Calculated properties

gaseous Co(acac)(C4H6)⁻, quartet, anion of: (acetylacetonato)(butadiene)cobalt by ωB97X-D3(BJ) (remark: a ground state's spin is unsure) → Co Hirshfeld charge 0.25 e, sum of Hirshfeld atomic charges over the acetylacetonate ligand -0.46 e, Hirshfeld charge on the butadiene ligand -0.79 e, Hirshfeld spin on Co 2.56, acetylacetonato ligand Hirshfeld spin population 0.10, Hirshfeld spin population on the butadiene ligand 0.34